{"compound": "ruthenium acetylacetonate, Ru(acac)3, on clean Co(0001)", "system": "coverage 0.68 per nm², intact", "method": "r2SCAN+rVV10", "shortest C-Co bond length between adsorbate and surface [Å]": 1.99, "shortest O-Co bond length between adsorbate and surface [Å]": 1.94, "largest Δd(Ru-O) on adsorption [Å]": 0.143, "largest Δd(C-O) on adsorption [Å]": 0.126, "largest adsorption-induced change in C-C bond length [Å]": 0.062}